DFT results

## a-In-Zn-O (cation ratio In:Zn = 1:3), Zn atom (bonded to 4 O; 3.23 Å from the defect) at interstitial H (charge -1; as a hydroxyl; nearest metals Zn at 2.4 Å, Zn at 2.9 Å, In at 2.9 Å, Zn at 2.9 Å and In at 3.0 Å)
r2SCAN results
remark: not checked against measurements; a learned potential made the glass; it may ionize in a larger cell; metals trap two of the electrons, and in HSE06 such forms are almost never as stable as charge +1; includes a lasting rearrangement of the glass; without the cell's charged background, about 0.2 eV higher per unit of positive charge; with the core hole its sign may differ
initial-state Zn 1s core-level binding energy shift relative to the Zn average in the defect-free film: -0.14 eV
initial-state ΔBE(Zn 1s) vs. the same atom without the defect: 0.22 eV

## a-In-Zn-O (cation ratio In:Zn = 1:2), Zn atom (bonded to 5 O; to 4 O without the defect; 2.63 Å from the defect) at an O vacancy holding two H (charge 0; as two H on metals; the missing O was bonded to 2 In and 2 Zn; nearest metals Zn at 1.9 Å, In at 2.4 Å, Zn at 2.6 Å, In at 2.8 Å and Zn at 3.0 Å)
r2SCAN results
remark: not checked against measurements; a learned potential made the glass; with the core hole its sign may differ
initial-state Zn 1s core-level binding energy shift relative to the Zn average in the defect-free film: 0.06 eV
initial-state ΔBE(Zn 1s) vs. the same atom without the defect: 0.29 eV

## a-In-Zn-O (cation ratio In:Zn = 1:5), Zn atom (bonded to 4 O; 3.39 Å from the defect) at an O vacancy holding one H (charge +1; as H on metal; the missing O was bonded to 4 Zn; nearest metals Zn at 1.9 Å, Zn at 2.0 Å, Zn at 2.0 Å, Zn at 2.6 Å and In at 3.0 Å)
r2SCAN results
remark: not checked against measurements; a learned potential made the glass; without the cell's charged background, about 0.2 eV higher per unit of positive charge; with the core hole its sign may differ
initial-state Zn 1s core-level binding energy shift relative to the Zn average in the defect-free film: 0.05 eV
initial-state ΔBE(Zn 1s) vs. the same atom without the defect: -0.17 eV

## a-Ga-Zn-O (cation ratio Ga:Zn = 1:5), Zn atom (bonded to 4 O; 3.79 Å from the defect) at an O vacancy (charge 0; the missing O was bonded to 1 Ga and 2 Zn; nearest metals Ga at 1.5 Å, Zn at 1.5 Å, Zn at 1.8 Å, Ga at 3.1 Å and Zn at 3.2 Å)
r2SCAN results
remark: not checked against measurements; a learned potential made the glass; with the core hole its sign may differ
initial-state Zn 1s core-level binding energy shift relative to the Zn average in the defect-free film: -0.07 eV
initial-state ΔBE(Zn 1s) vs. the same atom without the defect: -0.04 eV

## a-InGaZnO (In:Ga:Zn = 1:1:2), Zn atom (bonded to 3 O and 1 H; to 4 O without the defect; 1.89 Å from the defect) at an O vacancy holding one H (charge +1; as H on metal; the missing O was bonded to 1 In, 1 Ga and 2 Zn; nearest metals Ga at 1.8 Å, Zn at 2.2 Å, In at 2.5 Å, Zn at 2.9 Å and Ga at 3.2 Å)
r2SCAN results
remark: not checked against measurements; a learned potential made the glass; without the cell's charged background, about 0.2 eV higher per unit of positive charge; with the core hole its sign may differ
initial-state Zn 1s core-level binding energy shift relative to the Zn average in the defect-free film: 0.56 eV
initial-state ΔBE(Zn 1s) vs. the same atom without the defect: 0.58 eV

## a-InGaZnO (In:Ga:Zn = 5:1:6), Zn atom (bonded to 4 O; 3.32 Å from the defect) at an O vacancy with one H 2.7 Å away (charge -1; as H on metal; the missing O was bonded to 1 In and 3 Zn; the metals nearest to the vacant site are Zn at 1.6 Å, Zn at 1.8 Å, In at 2.0 Å, Zn at 2.2 Å and Zn at 3.1 Å)
r2SCAN results
remark: not checked against measurements; a learned potential made the glass; it may ionize in a larger cell; metals trap two of the electrons, and in HSE06 such forms are almost never as stable as charge +1; without the cell's charged background, about 0.2 eV higher per unit of positive charge; with the core hole its sign may differ
initial-state Zn 1s core-level binding energy shift relative to the Zn average in the defect-free film: -0.13 eV
initial-state ΔBE(Zn 1s) vs. the same atom without the defect: 0.05 eV

## a-Ga-Zn-O (cation ratio Ga:Zn = 1:2), Zn atom (bonded to 5 O; to 4 O without the defect; 2.75 Å from the defect) at interstitial H (charge +1; as a hydroxyl; nearest metals Zn at 2.4 Å, Zn at 2.5 Å, Ga at 2.6 Å, Zn at 2.7 Å and Ga at 3.4 Å)
r2SCAN results
remark: not checked against measurements; a learned potential made the glass; includes a lasting rearrangement of the glass; without the cell's charged background, about 0.2 eV higher per unit of positive charge; with the core hole its sign may differ
initial-state Zn 1s core-level binding energy shift relative to the Zn average in the defect-free film: 0.33 eV
initial-state ΔBE(Zn 1s) vs. the same atom without the defect: 0.28 eV